DFT results

Within DD-PBE0 on HSE06 geometries, the (Nb_Hf–Va_O) defect complex in monoclinic hafnium dioxide (P21/c, monoclinic) (charge -2, spin 1/2, on the O site with 4 Hf at a mean 2.20 Å, about C1 symmetry, nucleus: O with 2 Hf at 2.01 to 2.02 Å and 1 Nb at 2.08 Å, 2.08 Å from the atom with the most spin) (remark: the sign means little, as η is near 1) is found to have a ¹⁷O quadrupole coupling constant of -1.00 MHz.